Calculated properties

Sr3Ag2Hg2P4(0001) surface (P-3m1) / r2SCAN+rVV10 / specific surface energy: 0.45 J/m^2